DFT results

formula; symmetry; functional; surface formation energy [J m⁻²]
Ga3 Ta5 (112) surface; I4/mcm; r²SCAN; 2.37
O2 Rb1 Sc1 (10-12) surface; P6_3/mmc; r²SCAN; 0.71